DFT results

| Formula | Symmetry | Theory | Plasma frequency [eV] | Fermi-surface rms of the electron group velocity [×10⁶ m/s] | Spin-summed density of states at the Fermi energy [per eV per atom] | Electron–phonon coupling constant λ | Transport e-ph coupling strength (λ_tr) | λ_tr-weighted median phonon energy [meV] |
|---|---|---|---|---|---|---|---|---|
| TiP | P63/mmc | DFT (r2SCAN) | 2.9 | 0.35 | 0.39 | 0.18 | 0.22 | 28 |